Simulation summary

[r2SCAN+U] MgCd2FeSn2O8 in C2: shear elastic modulus = 47 GPa, modulus of elasticity = 126 GPa